* amorphous InGaZnO4 (a-InGaZnO4), Ga atom (neighbours O at 1.84, 1.88, 2.01 and 2.02 Å; H at 1.67 Å; nearest metal Zn at 3.11 Å; 1.67 Å from the defect) at an O vacancy holding one H (charge -1; as H on metal; the missing O was bonded to 1 In, 1 Ga and 2 Zn; nearest metals Ga at 1.7 Å, Zn at 2.0 Å, Zn at 2.4 Å, In at 3.1 Å and Ga at 3.2 Å): HSE06 ΔSCF on r2SCAN geometries (remark: not checked against measurements; a learned potential made the glass; it may ionize in a larger cell; metals trap two of the electrons, and in HSE06 such forms are almost never as stable as charge +1; without the cell's charged background, about 0.2 eV higher per unit of positive charge) ΔEB(Ga 2p) with respect to the pristine-film Ga average -0.52 eV
* β-Ga2O3 [C2/m], Va_Ga–H_i, charge -2, on the Ga site with 4 O at 1.84 to 1.87 Å, the Ga site with 4 O at 1.84 to 1.87 Å and the Ga site with 4 O at 1.84 to 1.87 Å, atom: Ga with 6 O at 1.94 to 2.02 Å, part of the defect: PBEsol ΔSCF on r2SCAN geometries (remark: such values missed their lab check, which had only other elements) Ga 2p BE shift referenced to the mean over Ga sites in the pristine host -0.75 eV